At the PBEsol level, tetragonal ordered Cd0.5Zn0.5Se (space group P-4m2) (remark: without LO-TO splitting) shows a highest zone-center phonon frequency of 203 cm⁻¹.

As measured, unstrained Mg2SiO4 (γ spinel, Fd-3m) has a density of 3.55 g/cm³ (298 K, magnesium end-member). According to PBEsol, cubic Mg2SiO4 (space group Fd-3m) (biaxially strained by -1.6% in the (001) plane) has a density of 3.622 g/cm³, a mean distance to the nearest neighbour of 1.770 Å, a shortest distance from O to its first shell of neighbours of 1.666 Å, a longest distance from O to its first shell of neighbours of 1.666 Å and a strain normal to the (001) plane of 1.131 %.